Computed values

Formula; Space group; Functional; E_form [eV/atom]
orthorhombic ZnV3O7; No. 62; r²SCAN+U; -2.29
monoclinic SrFeAlTiN2; No. 11; GGA-PBEsol; -0.96
orthorhombic CoIn2GaO6; No. 38; r²SCAN; -1.72
monoclinic NbVAs2; No. 11; r²SCAN; -0.69
triclinic BiMoSbSe5; No. 1; r²SCAN+rVV10; -0.46
monoclinic HfP2Se7; No. 12; r²SCAN+rVV10; -0.51
trigonal MgSb2Te4; No. 164; r²SCAN+rVV10; -0.27
monoclinic Ru2VO7; No. 13; r²SCAN+rVV10; -1.61
CdI2-type nickel dioxide; -; r²SCAN+rVV10; -0.93
Cu3Mg2SbO6; P63/mcm; r²SCAN+U; -1.79
monoclinic Li4Ca2MgSi2N6; No. 12; r²SCAN; -1.14
cubic YbS2; No. 205; r²SCAN; -1.54
orthorhombic dichromium pentoxide; No. 59; r²SCAN+U; -1.71
monoclinic dinitrogen tetroxide; -; rev-vdW-DF2; -0.29
tetragonal Ta3N2; No. 139; r²SCAN; -1.02
Be3P4; C2221; r²SCAN+rVV10; -0.31
PdCuSb2; P-3m1; r²SCAN+rVV10; -0.22
trigonal Sc3TiMnP5; No. 156; r²SCAN+rVV10; -1.37
triclinic RuNb2O5; No. 2; r²SCAN; -2.43
trigonal Zn2MnSnO6; No. 163; r²SCAN+U+rVV10; -1.71
monoclinic ScMoN2; No. 12; r²SCAN; -1.29
tetragonal KMn3CuAs3; No. 99; r²SCAN; -0.45
cubic Cs3SmSb2; No. 215; r²SCAN+rVV10; -0.57
monoclinic LaTiSbS6; No. 11; r²SCAN+rVV10; -1.20